Computed values

[r²SCAN] rhombohedral Na2CaHgF6 in R3: V_zz(Ca) = 1.22 ×10²¹ V/m², Ca quadrupolar asymmetry parameter η_Q = 0.00, magnitude of the Ca quadrupole coupling constant = 1.20 MHz, highest-frequency Ca NQR line = 0.257 MHz